Compound  Symmetry  Method  Remark  ω_max(Γ) [cm⁻¹]
Mn2N  P-31m  PBEsol  without LO-TO splitting  626
Ga2Al4P5As  P3m1  PET-OMAD-S (machine-learned potential)  without LO-TO splitting  458